According to SevenNet-0 (machine-learned potential), Ba2PTaO6 [#123] (remark: doubtful: it relaxed to a cell whose proportions differ from the given one's by over 8%) has a lowest optical phonon at the zone centre (negative if imaginary) of -794.0 cm⁻¹. According to SevenNet-l3i5 (machine-learned potential), Cr6PGe5 [R32] (remark: doubtful: it relaxed to a cell whose proportions differ from the given one's by over 8%) has a lowest optical phonon at the zone centre (negative if imaginary) of 63.51 cm⁻¹. According to DFT (PBEsol), alpha-B2O3 [#152] has a lowest optical phonon at the zone centre (negative if imaginary) of 112.2 cm⁻¹, a mean electronic relative permittivity of 2.893, a long-wavelength refractive index (mean over directions) of 1.701 and a birefringence (extraordinary less ordinary index) of -0.018. In the lab, B2O3 (P3121) shows a refractive index of 1.648 (hexagonal, at 589 nm) and a size of the birefringence of 0.033 (hexagonal). At the Stillinger-Weber (force field) level, ZnHg4SeTe4 [#82] shows a lowest optical phonon at the zone centre (negative if imaginary) of 53.00 cm⁻¹. According to PET-OMat-S (machine-learned potential), CaF2-type CoSi2 (ε_biax = -1.5% in the (001) plane) has a lowest optical phonon at the zone centre (negative if imaginary) of 296.5 cm⁻¹. According to DFT (PBEsol), Hg2STe [#156] (-2% strain applied along the [0001] axis) has a lowest optical phonon at the zone centre (negative if imaginary) of 13.89 cm⁻¹. At the optB88-vdW level, WRuIrCo [Pmmm] (-0.75% uniaxial strain along [100]) shows a lowest optical phonon at the zone centre (negative if imaginary) of 84.45 cm⁻¹. According to r²SCAN+rVV10, SnPb2I6 [#164] (ε_biax = +3% in the (0001) plane) has a lowest optical phonon at the zone centre (negative if imaginary) of 13.46 cm⁻¹.